DFT results

rutile GeO2 in P42/mnm, Ir on Ge's site, charge 0, spin 1/2, about D2h symmetry, nucleus: Ge with 6 O at 1.88 to 1.91 Å, 3.44 Å from the atom with the most spin, mean of 4 alike by PBEsol on HSE06 geometries → germanium-73 quadrupole coupling constant (QCC) 14.0 MHz, Voronoi atomic spin population ρ 0.000 electrons